First-principles data

When an Ag_Si center in beta-carborundum (3C polytype, charge -1, spin 1, about C3v symmetry, nucleus: C with 3 Si at 1.81 Å and 1 Ag at 2.12 Å, 3.52 Å from the atom with the most spin) is calculated with r²SCAN on HSE06 geometries, the site spin magnetisation (Voronoi-cell integration) is 0.029 electrons.
When a Sc_Zr center in monoclinic zirconium(IV) oxide [P2_1/c] (charge 0, spin 1/2, about C1 symmetry, nucleus: Sc with 7 O at 2.06 to 2.35 Å, part of the defect, 2.2 Å from the atom with the most spin) is calculated with HSE06 hybrid DFT (remark: a lower, rearranged state exists), the site spin magnetisation (Voronoi-cell integration) is -0.008 electrons, the s-projected spin magnetization within the atom's PAW sphere is -0.001 electrons, the p-projected spin magnetization within the atom's PAW sphere is -0.002 electrons and the Nd↑ − Nd↓ in the atom's PAW sphere is -0.009 electrons.
We ran DD-PBE0 on HSE06 geometries on the (F_O + La_Zr) complex in hafnium zirconate (HfZrO4) [Pc] (polar orthorhombic phase, Hf and Zr in alternate (001) planes, charge +1, spin 1/2, on the O site with 2 Hf and 1 Zr at a mean 2.11 Å, about C1 symmetry, nucleus: La with 7 O at 2.29 to 2.94 Å and 1 F at 2.47 Å, part of the defect, 2.32 Å from the atom with the most spin) (remark: a lower, rearranged state exists) and found that its site spin magnetisation (Voronoi-cell integration) is 0.033 electrons.
When Ta on Hf's site next to Zr on Hf's site in monoclinic HfO2 [P21/c] (charge -1, spin 1, about C1 symmetry, nucleus: Hf with 7 O at 2.04 to 2.26 Å, 3.4 Å from the atom with the most spin) is calculated with DD-PBE0 on HSE06 geometries, the site spin magnetisation (Voronoi-cell integration) is 0.017 electrons.
We ran PBEsol on HSE06 geometries on Mg on Ga's site next to a vacancy of P in zinc-blende GaP [F-43m] (charge -3, spin 1/2, about Cs symmetry, nucleus: P with 4 Ga at 2.36 to 2.38 Å, 6.27 Å from the atom with the most spin, mean of 2 alike) and found that its site spin magnetisation (Voronoi-cell integration) is 0.021 electrons.
When the (Ga_Al + Mg_Al) complex in alpha-aluminum(III) oxide (charge +2, spin 3/2, about C1 symmetry, nucleus: Ga with 6 O at 1.87 to 2.08 Å, part of the defect, 4.92 Å from the atom with the most spin) is calculated with PBEsol on HSE06 geometries, the site spin magnetisation (Voronoi-cell integration) is 0.002 electrons.
When interstitial Ti in diamond cubic Si [Fd-3m] (charge 0, spin 1, about C3v symmetry, nucleus: Si with 4 Si at 2.33 to 2.44 Å and 1 Ti at 2.43 Å, 2.43 Å from the atom with the most spin) is calculated with HSE06 hybrid DFT (remark: the ground state is unsure), the site spin magnetisation (Voronoi-cell integration) is 0.028 electrons, the s-projected spin magnetization within the atom's PAW sphere is -0.009 electrons, the p-projected spin magnetization within the atom's PAW sphere is -0.009 electrons and the Nd↑ − Nd↓ in the atom's PAW sphere is 0.010 electrons.